Calculated properties

RPBE + a Boltzmann size-effect model gives BiPd (P63/mmc) (single-crystalline, specularity parameter p = 0, average over crystal orientations) (remark: not checked against measurements; its bulk resistivity comes from a calculation that missed its lab check) a square-wire resistivity at 295 K (5 nm wide) of 34.8 μΩ cm, a square-wire resistivity at 295 K (10 nm wide) of 23.9 μΩ cm, a square-wire resistivity at 295 K (20 nm wide) of 18.5 μΩ cm and a square-wire resistivity at 295 K (50 nm wide) of 15.4 μΩ cm. r2SCAN + a Boltzmann size-effect model gives CaNiN (P42/mmc) ((110) top surface, current along [1-10], single crystal with fully diffuse surfaces) (remark: not checked against measurements; its bulk resistivity comes from a calculation that missed its lab check) a square-wire resistivity at 295 K (5 nm wide) of 24.5 μΩ cm, a square-wire resistivity at 295 K (10 nm wide) of 13.6 μΩ cm and a square-wire resistivity at 295 K (20 nm wide) of 7.98 μΩ cm. r2SCAN + a Boltzmann size-effect model predicts that Ru2B3 (P63/mmc) (J ∥ [11-20] on (0001), single crystal, Fuchs-Sondheimer-type diffuse surfaces with p = 0) (remark: not checked against measurements; its bulk resistivity comes from a calculation that missed its lab check) has a square-wire resistivity at 295 K (5 nm wide) of 18.0 μΩ cm, a square-wire resistivity at 295 K (10 nm wide) of 11.4 μΩ cm and a square-wire resistivity at 295 K (20 nm wide) of 7.99 μΩ cm. r2SCAN + a Boltzmann size-effect model gives GaAu2Mg (P63/mmc) (single-crystalline, (10-10) top surface, in-plane current with I ⟂ [-12-10], specularity parameter p = 0 at all surfaces) (remark: not checked against measurements; its bulk resistivity comes from a calculation that missed its lab check) a square-wire resistivity at 295 K (5 nm wide) of 61.2 μΩ cm, a square-wire resistivity at 295 K (10 nm wide) of 42.8 μΩ cm and a square-wire resistivity at 295 K (20 nm wide) of 31.9 μΩ cm. r2SCAN + a Boltzmann size-effect model predicts that CoW2B2 (Immm) (J ∥ [100] on (011), single crystal, Fuchs-Sondheimer-type diffuse surfaces with p = 0) (remark: not checked against measurements; its bulk resistivity comes from a calculation that missed its lab check) has a square-wire resistivity at 295 K (5 nm wide) of 38.6 μΩ cm, a square-wire resistivity at 295 K (10 nm wide) of 28.1 μΩ cm and a square-wire resistivity at 295 K (20 nm wide) of 22.8 μΩ cm. RPBE + a Boltzmann size-effect model predicts that Heusler ZnNi2Ge (single-crystalline, specularity parameter p = 0, average over crystal orientations) (remark: not checked against measurements; its bulk resistivity comes from a calculation that missed its lab check) has a square-wire resistivity at 295 K (5 nm wide) of 46.4 μΩ cm, a square-wire resistivity at 295 K (10 nm wide) of 38.5 μΩ cm, a square-wire resistivity at 295 K (20 nm wide) of 34.7 μΩ cm and a square-wire resistivity at 295 K (50 nm wide) of 32.5 μΩ cm. r2SCAN + a Boltzmann size-effect model gives elemental magnesium (Im-3m) (single-crystalline, specularity parameter p = 0, average over crystal orientations) (remark: not checked against measurements; the phonons aren't converged; the lattice has imaginary phonons at 295 K in one or more functionals) a square-wire resistivity at 295 K (5 nm wide) of 24.1 μΩ cm, a square-wire resistivity at 295 K (10 nm wide) of 15.1 μΩ cm, a square-wire resistivity at 295 K (20 nm wide) of 10.5 μΩ cm and a square-wire resistivity at 295 K (50 nm wide) of 7.74 μΩ cm. PBEsol + a Boltzmann size-effect model gives hexagonal magnesium diboride (single-crystalline, specularity parameter p = 0, average over crystal orientations) (remark: not checked against measurements; its bulk resistivity comes from a calculation that missed its lab check; the phonons aren't converged) a square-wire resistivity at 295 K (5 nm wide) of 23.9 μΩ cm, a square-wire resistivity at 295 K (10 nm wide) of 14.9 μΩ cm, a square-wire resistivity at 295 K (20 nm wide) of 10.2 μΩ cm and a square-wire resistivity at 295 K (50 nm wide) of 7.39 μΩ cm.